DFT results

Compound  Space group  System  Theory  Remark  DOS near EF (about ±0.4 eV) [states/eV per atom]
monoclinic Ca₃Ga₉Zn₂  C2/m, monoclinic  -  optB88-vdW  -  0.333
Nb2AlC MAX phase  P63/mmc  Sb substituting for Al, 1 in 8  DFT-PBEsol  -  0.382
trigonal CN₅Ti₆  P-3m1, trigonal  P(N) defect (site 3 of 3), site fraction 1/20  HISS  -  0.273
tetragonal GaPd₆Zr  P4/mmm, tetragonal  Ag(Pd) defect (next to 2 Ga, 8 Pd and 2 Zr), site fraction 1/24  DFT (r2SCAN)  doubtful  0.305